DFT results

elementary step CH3CH(CH3)NC(CH3)NC(CH2)CH2* + * → CH3C(CH3)NC(CH3)NC(CH2)CH2* + H* on Cu(111) by optB88-vdW//rev-vdW-DF2 (remark: the same calculation in rev-vdW-DF2 missed its lab check) → barrier height from the adsorbed reactant to the transition state 1.27 eV
2H-MoS2 (P63/mmc) with 12.5% of the Mo atoms replaced by Nb (2.3×10²¹ cm⁻³), bulk layered crystal, periodic array of neutral dopants, at the undoped r2SCAN+rVV10 lattice, no spin-orbit coupling by LAK on r²SCAN+rVV10 geometries (remark: not checked against measurements) → impurity scattering potential for holes (rms matrix element times cell volume) at q = 1.14 Å⁻¹ and 0.90 eV from the valence band edge 67 eV Å³
non-crystalline InGaZnO4, Ga atom (with a share of the trapped electrons; neighbours O at 1.89, 1.89 and 2.02 Å; nearest metal Zn at 2.38 Å; 1.96 Å from the defect) at an O vacancy (charge 0; the missing O was bonded to 1 In, 1 Ga and 2 Zn; nearest metals Zn at 1.5 Å, Ga at 2.0 Å, Zn at 2.3 Å, In at 2.9 Å and Ga at 3.3 Å) by r²SCAN (remark: not checked against measurements; a learned potential made the glass; with the core hole its sign may differ) → initial-state contribution to the Ga 1s binding energy shift from the average over Ga atoms in the defect-free film -0.18 eV, initial-state chemical shift of the Ga 1s XPS binding energy from the same atom's defect-free value -0.07 eV
β-Si3N4, pair made of C incorporated on the Si sublattice and C incorporated on the Si sublattice, charge -2, Cs symmetry, local vibrational mode: the 2nd highest of 3 found about its light atoms, in a phonon gap by r²SCAN (remark: its lab check passed, but had no case like this; further local modes may be missing) → harmonic vibrational frequency shift on substituting ¹³C for both ¹²C atoms of the defect -7.8 1/cm
vapor-phase conversion of GaF3 and AlH3 into GaHF2 and AlH2F by exchange of ligands by transition-state theory with Eckart tunneling on r²SCAN-D4//ωB97X-D3(BJ) (remark: not checked against measurements; in ωB97M-V at 300 °C it's limited by collisions, so only an upper bound; overstated, as the saddle lies below the reactants; the pair may be trapped as a complex) → log10 k_HPL at 100 °C (k in cm³/molecule/s) -9.3, log10 k_HPL at 200 °C (k in cm³/molecule/s) -9.3, log10 k_HPL at 300 °C (k in cm³/molecule/s) -9.3, log10 k_HPL at 400 °C (k in cm³/molecule/s) -9.2
SrTiO3 [Pm-3m], cubic perovskite structure, in shear on (001) along [110], other stresses relaxed by r²SCAN (remark: in r2SCAN the structure is unstable, or nearly so, even before it's strained) → stored elastic energy under 21% shear deformation 200.9 meV/atom, stored elastic energy under 24.5% shear deformation 272.1 meV/atom, stored elastic energy under 28% shear deformation 351.8 meV/atom, stored elastic energy under 31.5% shear deformation 437.2 meV/atom, stored elastic energy under 35% shear deformation 523.7 meV/atom, stored elastic energy under 38.5% shear deformation 608.2 meV/atom
gas-phase reaction SiH2Br2 → SiH2Br + Br by ωB97M(2)//PBE0-D3(BJ) → BDE at 298 K 387.2 kJ/mol
glassy Al2O3, reaction Al-O + HBr → Al-Br + H-O of one molecule with one Al-O bond, mean over 3 typical bonds by r²SCAN+rVV10 (remark: this method missed its lab check on reaction energies; a learned potential made the glass; the search is unsure in glasses with a metal; many such bonds gave no path; at some sites the attacked bond doesn't fully break) → ΔEr with respect to the isolated gas molecule and the empty glass host (exothermic if < 0) 2.45 eV
α-cristobalite SiO2(101) surface with 4.9 single silanols/nm², etch step (*O)SiF3 + H2O(g) → *OH + SiF3(OH)(g) (H2O breaking the last Si-O back bond), 1.63 nm² cell by transition-state theory on RPBE//r²SCAN+rVV10 (remark: r2SCAN+rVV10 missed its lab check on barriers) → base-10 logarithm of the reaction rate in s⁻¹ per unoccupied site, starting from the gaseous reactant at 1 Torr and 25 °C -20.4, base-10 logarithm of the reaction rate in s⁻¹ per unoccupied site, starting from the gaseous reactant at 1 Torr and 250 °C -11.2, base-10 logarithm of the reaction rate in s⁻¹ per unoccupied site, starting from the gaseous reactant at 1 Torr and 600 °C -6.1
W (110), bare, reaction MoO2Cl2 → MoO2Cl* + Cl* at a full inhibitor layer of butanethiol (bound by BuSH → C4H9* + S* + ½ H2; 2.7 per nm²), less one molecule per cell,, 1.48 nm² cell by rev-vdW-DF2//r²SCAN+rVV10 (remark: not checked against measurements) → reaction energy with the products still adsorbed, referenced to the separated reactants -4.28 eV
Si0.5Ge0.5(100) (2×1) reconstruction with one H on each atom of the dimers, etch step H2O2(g) → H2O (near the surface, with no covalent bond to it) + O (on its neighbour Ge and the site's own Si), with the surface's Ge-Si parted (the first reaction of H2O2 near the Si-Ge dimer bond of (*Ge)2(*GeH)SiH), at a site where one Si atom starts bonded to H at 1.49, Ge at 2.38, Ge at 2.39, Ge at 2.44 Å, 1.22 nm² cell by RPBE//r²SCAN+rVV10 (remark: not checked against measurements; one random arrangement of the alloy) → reactant adsorption energy before reaction (negative means binding) 0.10 eV, energy change from the separated reactants to the product -3.27 eV
a-InGaZnO (In:Ga:Zn = 5:1:3), O atom (bonded to 3 In; 3.75 Å from the defect) at interstitial H (charge +1; as a hydroxyl; nearest metals In at 2.6 Å, Zn at 2.6 Å, In at 2.6 Å, In at 2.6 Å and In at 2.7 Å) by r²SCAN (remark: not checked against measurements; a learned potential made the glass; without the cell's charged background, about 0.2 eV higher per unit of positive charge; with the core hole its sign may differ) → initial-state contribution to the O 1s binding energy shift from the average over O atoms in the defect-free film -0.72 eV, initial-state chemical shift of the O 1s XPS binding energy from the same atom's defect-free value 0.17 eV
zircon (ZrSiO4), Ar interstitial defect, with the pure elements as reservoirs by HSE (remark: a lower state may be missing; the guest may have taken a host atom's site; not checked against measurements) → formation energy (charge +2, Fermi level at VBM) 4.24 eV
stack of two identically oriented InSe monolayers with a lateral offset midway between those of AbbA BccB and AbbA CaaC, under a vertical pressure of 4 GPa, sites lettered from the bottom, anions in capitals by DFT-LDA (remark: not checked against measurements) → energy (enthalpy) relative to AbbA BccB stacking 69.90 meV per unit cell, van der Waals gap (distance between facing atomic planes) 2.615 angstrom
Sc-doped rocksalt AlN with 27.1% of the cation sites substituted, stress-free, one quasi-random Al35Sc13N48 cell by r²SCAN+rVV10 → volume per cation site 18.26 Å3
gas-phase dissociation TiCp⁻ → Ti + Cp⁻ by ωB97M-V//ωB97X-D3(BJ) (remark: not checked against measurements; a ground state's spin is unsure) → dissociation energy at 0 K 2.14 eV